compound  symmetry  system  functional  remark  result
ordered Cs<sub>2</sub>S<sub>0.5</sub>Se<sub>0.5</sub>  #166  Te incorporated on the S sublattice, 1-in-4 replacement  r2SCAN  -  ΔE<sub>sub</sub> 0.11 eV
KAg<sub>3</sub>CdC<sub>6</sub>N<sub>6</sub>  #149  neutral Ag vacancy defect, 34-atom host supercell  r2SCAN  -  M<sub>tot</sub> per cell 1 μ_B; maximum site-projected spin moment 0.212 μ_B
TiMnPtAl  F-43m  Ag substituting for Pt, 1 in 8  LDA  doubtful  M<sub>tot</sub> per cell 0.317 μ_B; maximum site-projected spin moment 0.043 μ_B
AuGa<sub>2</sub>  #139  -1% biaxial strain in the (001) plane  r2SCAN+D3(BJ)  -  electronic density of states near the Fermi level (within about 0.4 eV) 0.273 states/eV per atom